optB88-vdW//r²SCAN+rVV10 run on bare TiN(100) surface, reaction BuSH → SBu* + H* (by S-H scission, with the H going to the surface's N; BuSH = butanethiol), 1.16 nm² periodic slab model (remark: not checked against measurements) finished: reaction energy (from the separated reactants to the adsorbed products) = -0.99 eV
RPBE//rev-vdW-DF2 run on the reaction CCCCC* → CCC* + C2* on Ru(10-15) (remark: not checked against measurements) finished: reaction energy (each species adsorbed separately) = -0.88 eV
HSE06-D3(BJ)//r²SCAN+rVV10 run on otherwise hydrogen-terminated Si(110) surface, reaction GeH3* + H* → GeH2* + H2(g) (elimination from an adsorbed fragment; the group's H leaves with the other site's H) at two bonded surface atoms (Ge-GeH3 and Ge-H), 1.25 nm² simulation cell (remark: not checked against measurements; the path's product lies well above the lowest) finished: reaction energy (to the separated products) = 1.88 eV, reaction energy (to the adsorbed products, before desorption) = 1.78 eV, desorption energy of the gaseous product = 0.10 eV
r²SCAN on r²SCAN+rVV10 geometries run on α-cristobalite SiO2(101) surface with 4.9 single silanol groups per nm², F atom (bonded to Sn; accepting an H bond from O; one of 2 alike) of intact adsorbed SnF4, at a coverage of 0.61/nm² finished: Bader charge of F (ground state) = -0.72 e, Bader charge of F (with the core hole, counting its charge) = 0.02 e, adsorbate's gain of Bader electrons with the core hole (which overstates the charge transfer) = 0.15
r2SCAN meta-GGA run on amorphous form of InGaZnO4, O atom (bonded to 1 In and 2 Ga; to 1 In, 1 Ga and 1 Zn without the defect; 2.26 Å from the defect) at interstitial H (charge -1; as a hydroxyl; nearest metals Zn at 2.5 Å, Ga at 2.7 Å, Zn at 2.7 Å, In at 2.8 Å and Zn at 2.8 Å) (remark: such values missed their lab check; a learned potential made the glass; metals trap two of the electrons, and in HSE06 such forms are almost never as stable as charge +1; includes a lasting rearrangement of the glass) finished: quadrupole coupling C_Q of ¹⁷O = 3.73 MHz, field-gradient asymmetry η = 0.60
HSE06 ΔSCF on r²SCAN geometries run on β-N4Si3, (P_Si + P_Si) complex, charge 0, atom: P with 3 N at 1.72 to 1.77 Å, part of the defect (remark: such values missed their lab check, which had only other elements) finished: core-level P 2p binding-energy shift (relative to P on Si's site at charge +1) = -3.01 eV
HISS run on C_i near the SiO2/4H-SiC interface, polar (0001) and (000-1) faces, 4H-SiC(000-1)/a-SiO2, C face, interface 2, 0.9 Å into a-SiO2, with 2 O + 1 Si nearest neighbours in charge state +1 and 2 O + 2 Si in charge state -2 (remark: one site in one model; one charge is only metastable; includes a wider rearrangement of the stack; the defect moves or rebonds away from this site; its depth differs with its charge; the same calculation in HSE06 missed its lab check) finished: transition level above valence band of 4H-SiC (0/-1) = 3.77 eV
rev-vdW-DF2//r²SCAN+rVV10 run on clean Mo(110), reaction C6H5* + H2 → C6H6 + H* at a full inhibitor layer of benzenethiol (bound by PhSH → C6H5* + S* + ½ H2; 2.0 per nm²), 1.54 nm² periodic slab model (remark: r2SCAN+rVV10 missed its lab check on layers' densities and losses; a lower path may exist; the saddle may be that of another motion) finished: activation barrier (from the adsorbed state) = 0.28 eV, transition-state energy (relative to the separated reactants) = 0.20 eV, largest barrier from a minimum on the path itself = 0.72 eV
PBEsol on HSE06 geometries run on h-BN (P63/mmc), vacancy of B next to interstitial H, at the measured lattice, charge -1, spin 1/2, about C2v symmetry, nucleus: N with 1 H at 1.02 Å and 2 B at 1.40 Å, 2.7 Å from the atom with the most spin finished: isotropic ¹⁴N hyperfine coupling a = -3.56 MHz, axial ¹⁴N hyperfine coupling b (A∥ = a + 2b) = 0.24 MHz, quadrupole coupling eQVzz/h of ¹⁴N = 0.06 MHz, net spin on the atom (in its Voronoi cell) = -0.002 electrons
PBEsol ΔSCF on r²SCAN+rVV10 geometries run on Si(100)-(2×1) with the dangling bond of every dimer atom saturated by one F, surface Si atom (bonded to 3 Si, and to C of the adsorbate; 1.5 Å below the adsorbate-free surface's top heavy atom) beside reacted AlMe3 (split into C2H6AlF (with F from the slab, on F) and CH3 (on Si)), at a coverage of 0.85/nm² (remark: its lab check passed, but had no case like this; other products may be lower) finished: core-level Si 2p3/2 binding energy (from the vacuum level of the adsorbate-free surface, calibrated to one measured line) = 105.75 eV, core-level Si 2p3/2 binding-energy shift (relative to the substrate's own line) = 0.12 eV
scalar-relativistic PBE0 run on single gas-phase pair of neutral Y and Lu atoms, lowest state found, referenced to the free atoms (remark: not checked against measurements) finished: interaction energy (2.4 Å apart) = -0.365 eV, interaction energy (2.6 Å apart) = -1.038 eV
ωB97X-D3(BJ) run on reactant-side complex (gas-phase ligand exchange, WF6 + SiH3N(CH3)2 → W(N(CH3)2)F5 + SiH3F), spin multiplicity 1 finished: Si-F distance (bond that the reaction forms) = 2.49 Å, Si-F Mayer bond order (bond that the reaction forms) = 0.09
r2SCAN meta-GGA run on Ge dangling bond back-bonded to three Ge atoms near the Al2O3/Ge(001) interface, 0.7 Å into the Ge from interface 1, the upper (001) face of Ge against Al2O3, total charge +1, reaction: among the atoms of Ge-H + H in a bond of the channel, a step that breaks Ge-Ge, Ge-H, Ge-O and Ge-H and forms Ge-Ge, Ge-O and O-H (remark: one path at one site in one model; a more direct path may be much lower; the start is hardly a minimum; more than one step, with one saddle converged; only H's modes are counted, with one too many at the saddle; not checked against measurements) finished: zero-point correction to the forward barrier (with hydrogen) = -0.015 eV, zero-point correction to the forward barrier (with deuterium) = -0.011 eV, zero-point correction to the reverse barrier (with hydrogen) = -0.131 eV, zero-point correction to the reverse barrier (with deuterium) = -0.093 eV, zero-point correction to the reaction energy (with hydrogen) = 0.116 eV, zero-point correction to the reaction energy (with deuterium) = 0.082 eV
HSE06 on r²SCAN+rVV10 geometries run on antipolar orthorhombic (Pbca) Hf0.5Zr0.5O2 with Si on 6.25% of the cation sites, clamped to the polar phase's (001) plane at +3% biaxial strain, in its own lowest orientation, one quasi-random Hf15Zr15Si2O64 cell (remark: not checked against measurements) finished: energy relative to the monoclinic film = 151.7 meV per formula unit
r2SCAN meta-GGA run on zinc-blende InP (F-43m, no. 216), V_P center, M_tot = 1 μ_B at q = +2, M_tot = 0 μ_B at q = +1 (remark: one charge is never the lowest (negative U); one vibration describes it poorly; one charge would lose its carrier to a band; such barriers missed their lab check, and real ones can be far lower) finished: classical capture barrier from the configuration-coordinate curves (electron capture at charge +2) = 0.45 eV, classical capture barrier from the configuration-coordinate curves (hole capture at charge +1) = 0.28 eV
HSE06 ΔSCF on r²SCAN+rVV10 geometries run on AlN(10-10), with one F on each top Al and one H on each top N, surface F atom (bonded to Al; level with the surface's top heavy atom; one of 6 alike) (remark: its lab check passed, but had no case like this) finished: core-level F 1s binding energy (from the vacuum level, calibrated to one measured line) = 691.21 eV
transition-state theory on optB88-vdW//r²SCAN+rVV10 run on clean W(110), reaction C2H5S* → C2H4 + SH* at a full inhibitor layer of diethyl sulfide (bound by Et2S → C2H5S* + C2H5*; 2.7 per nm²), 1.48 nm² periodic slab model (remark: r2SCAN+rVV10 missed its lab check on layers' densities and losses; a higher saddle may lie on the way; with estimated vibrations) finished: log10 of the rate constant of the forward reaction in s⁻¹ (250 °C) = 0.6
transition-state theory on RPBE with r²SCAN+rVV10's prefactor run on isolated Ge adatom on Ir(111) (remark: the same calculation in r2SCAN+rVV10 missed its lab check on barriers; only a scale, as the barrier is under 3 kT) finished: rate per path of hopping in the easiest direction (400 °C) = 1.4e+11 s⁻¹
r²SCAN on r²SCAN+rVV10 geometries run on fluorinated monoclinic HfO2(-111) with a surface F density of 18.3 × 10¹⁴ cm⁻², surface F atom (bonded to 2 Hf; 0.4 Å below the adsorbate-free surface's top heavy atom; one of 2 alike) beside intact adsorbed SiMe3Cl, at a coverage of 0.76/nm² (remark: the surface is metastable, as it has a lower form; a bond of the surface opens) finished: Bader charge of F (ground state) = -0.72 e, Bader charge of F (with the core hole, counting its charge) = 0.00 e, range of the initial-state F 1s shifts over the like atoms (highest less lowest) = 0.27 eV
r²SCAN with semicore states run on amorphous multicomponent oxide with In, Ga and Zn cations in a mole ratio of 3:1:2, O atom (bonded to 2 In and 1 Zn at 2.01 to 2.12 Å), pristine structure from quench run 5 (remark: such values missed their lab check; a learned potential made the glass) finished: quadrupole coupling C_Q of ¹⁷O = 5.54 MHz
r2SCAN meta-GGA run on the bcc Mo(110) / about 10 Å of melt-quenched W2B / bcc Mo(110) junction, mean of 3 small samples, listed from the bottom up, close-packed rows parallel (remark: this method missed its lab check; a learned potential made the glass) finished: rigid work of separation (at the weakest rigid cut) = 6.06 J/m², relaxed work of separation (at the weakest rigid cut) = 5.70 J/m²
r²SCAN+rVV10 run on bixbyite In2O3(111) with 3.4 bridging OH nm⁻², after F substitution of 1.1 OH nm⁻², in-plane supercell area: 1.78 nm2 (remark: from a provisional projection) finished: mean ICOHP of the intact back bonds to O before the modification (surface In bonded to 1 F of the added atoms) = -3.42 eV, mean ICOHP of the intact back bonds to O after the modification (surface In bonded to 1 F of the added atoms) = -3.47 eV
scalar-relativistic r²SCAN run on single gas-phase pair of neutral C and As atoms, lowest electronic state found, interaction energy divided by the bare nuclear Coulomb repulsion (remark: not checked against measurements) finished: screening function (0.4 Å apart) = 0.114, screening function (0.45 Å apart) = 0.0912, screening function (0.5 Å apart) = 0.0734, screening function (0.6 Å apart) = 0.0492, screening function (0.7 Å apart) = 0.0342, screening function (0.8 Å apart) = 0.0241
ωB97X-D3(BJ) run on product complex of the gas-phase ligand exchange Rh(hfac)(CO)2 + Al(CH3)3 → Rh(CH3)(CO)2 + Al(hfac)(CH3)2, singlet; hfac: hexafluoroacetylacetonate finished: Al-O distance (bond that the reaction forms) = 1.90 Å, Al-O Mayer bond order (bond that the reaction forms) = 1.25